Calculated properties

monoclinic HfO2 in P21/c, Sc on Hf's site next to W on Hf's site, charge 0, spin 1/2, about C1 symmetry, nucleus: O with 1 W at 1.92 Å and 2 Hf at 2.15 to 2.18 Å, 1.92 Å from the atom with the most spin by PBEsol on HSE06 geometries (remark: the sign means little, as η is near 1) => ¹⁷O quadrupole coupling constant -2.17 MHz
beta-Ga2O3, point defect S_O, charge +3, spin 1/2, on the O site with 3 Ga at a mean 1.91 Å, about C1 symmetry, nucleus: O with 1 S at 1.58 Å and 1 Ga at 2.02 Å, 1.58 Å from the atom with the most spin by r2SCAN on HSE06 geometries (remark: this charge is never the stable one) => ¹⁷O quadrupole coupling constant -9.28 MHz, integrated spin magnetization in the atom's Voronoi volume 0.166 electrons
tetragonal HfSiO4 in No. 141, (F_O + V_O) complex, charge 0, spin 1/2, about Cs symmetry, nucleus: O with 1 Si at 1.63 Å and 2 Hf at 2.13 to 2.24 Å, 2.97 Å from the atom with the most spin by HSE (remark: this charge is never the stable one; the sign means little, as η is near 1) => ¹⁷O quadrupole coupling constant -2.90 MHz, asymmetry of the EFG tensor 0.91
alpha-Al2O3 in No. 167, (Mg_Al + N_O) complex, charge +1, spin 1/2, about C1 symmetry, nucleus: O with 4 Al at 1.84 to 2.01 Å, 2.59 Å from the atom with the most spin by r2SCAN on HSE06 geometries => ¹⁷O quadrupole coupling constant 2.06 MHz, integrated spin magnetization in the atom's Voronoi volume 0.044 electrons
baddeleyite (ZrO2), (N_O + Si_Zr) complex, charge 0, spin 1/2, on the O site with 4 Zr at a mean 2.21 Å, about C1 symmetry, nucleus: O with 3 Zr at 2.04 to 2.12 Å, 2.64 Å from the atom with the most spin by r2SCAN on HSE06 geometries (remark: this charge is never the stable one) => ¹⁷O quadrupole coupling constant -1.23 MHz, integrated spin magnetization in the atom's Voronoi volume 0.011 electrons
ZrHfO4 in No. 7, (N_O + W_Hf) complex, polar orthorhombic phase, Hf and Zr in alternate (001) planes, charge -1, spin 1, on the O site with 2 Hf and 2 Zr at a mean 2.19 Å, about C1 symmetry, nucleus: O with 1 W at 2.06 Å, 1 Hf at 2.13 Å and 1 Zr at 2.14 Å, 2.06 Å from the atom with the most spin by r2SCAN on HSE06 geometries => ¹⁷O quadrupole coupling constant 2.62 MHz, integrated spin magnetization in the atom's Voronoi volume 0.069 electrons
zircon-type ZrSiO4, (Al_Si + Al_Si) complex, charge -1, spin 1/2, about Cs symmetry, nucleus: O with 1 Al at 1.73 Å and 2 Zr at 2.05 to 2.20 Å, 2.78 Å from the atom with the most spin, mean of 2 alike by DD-PBE0 on HSE06 geometries (remark: this charge is never the stable one; the sign means little, as η is near 1) => ¹⁷O quadrupole coupling constant 0.78 MHz
wurtzite ZnO in P63mc, Cu on Zn's site next to S on O's site, charge +2, spin 1/2, about C1 symmetry, nucleus: O with 4 Zn at 1.94 to 1.99 Å, 5.43 Å from the atom with the most spin by r2SCAN on HSE06 geometries => ¹⁷O quadrupole coupling constant -0.79 MHz, integrated spin magnetization in the atom's Voronoi volume 0.018 electrons
cubic Y2O3 in Ia-3, Ca on Y's site next to a vacancy of O, charge 0, spin 1/2, on the Y site with 6 O at a mean 2.28 Å, about C1 symmetry, nucleus: O with 4 Y at 2.22 to 2.36 Å, 2.22 Å from the atom with the most spin by r2SCAN on HSE06 geometries => ¹⁷O quadrupole coupling constant 0.90 MHz, integrated spin magnetization in the atom's Voronoi volume 0.048 electrons
α-quartz SiO2 in No. 154, (S_O + Zr_Si) complex, charge +1, spin 1/2, about C1 symmetry, nucleus: O with 2 Si at 1.60 to 1.62 Å, 3.05 Å from the atom with the most spin, the higher in isotropic coupling's size of 2 such by r2SCAN on HSE06 geometries => ¹⁷O quadrupole coupling constant -5.04 MHz, integrated spin magnetization in the atom's Voronoi volume 0.028 electrons
B1 MgO, (B_Mg + Sc_Mg) complex, charge -1, spin 1/2, about Cs symmetry, nucleus: O with 1 B at 1.37 Å and 5 Mg at 2.05 to 2.41 Å, 1.37 Å from the atom with the most spin by r2SCAN on HSE06 geometries => ¹⁷O quadrupole coupling constant 2.78 MHz, integrated spin magnetization in the atom's Voronoi volume 0.067 electrons
monoclinic ZnGaInO4 in No. 10, (N_O + N_O) complex, Ga and Zn ordered in rows, charge -1, spin 1/2, on the O site with 2 Ga and 2 Zn at a mean 2.03 Å and the O site with 2 Ga and 2 Zn at a mean 2.03 Å, about C1 symmetry, nucleus: O with 1 Ga at 1.84 Å and 2 Zn at 1.92 to 2.02 Å, 2.83 Å from the atom with the most spin by PBEsol on HSE06 geometries (remark: the sign means little, as η is near 1) => ¹⁷O quadrupole coupling constant 3.96 MHz